DFT results

r2SCAN+D3(BJ) run on V2Pt3S3Se7 (Cm, monoclinic), 2D form, 2 monolayers (remark: doubtful) finished: electron affinity = 5.1 eV
SG4 run on YCu6Ga6 (C2/m) finished: electronic DOS in a window of about ±0.4 eV centered on the Fermi energy = 0.258 states/eV per atom
r²SCAN run on HfO2(001) (Pbcn, orthorhombic), slab thickness = 10.4 Å finished: E_vac − E_VBM = 6.9 eV
HSE run on LiTiP2O7 (P21, monoclinic) finished: theoretical E_gap (HOMO-LUMO) = 3.178 eV, highest spin magnetic moment among all atomic sites = 0.771 Bohr magnetons
r²SCAN run on WCo2Pt(100) (I-4m2, tetragonal), slab thickness = 7.3 Å finished: total magnetic moment per atom = 0.7 Bohr magnetons per atom
PET-OMat-S (machine-learned potential) run on Co2PtNi2(10-11) (R-3m, rhombohedral), slab thickness = 4.4 Å finished: surface energy σ = 2.1 J m-2
HSE run on Ra2MgSb2 (Ibam) finished: theoretical largest energy gap near the Fermi level = 1.282 eV, theoretical E_gap (HOMO-LUMO) = 1.282 eV
HSE run on Y2S2Se (Immm, orthorhombic), substitutional As on the S site, 1 out of 14 (remark: doubtful) finished: theoretical largest energy gap near the Fermi level = 1.045 eV